Calculated properties

When Si substituting for C (next to 3 Mo and 3 Ta) in Ta3MoC2 [P3m1] (1 in 8) is calculated with LDA, the D(E) averaged from about 0.4 eV below to about 0.4 eV above EF is 0.395 states/eV per atom.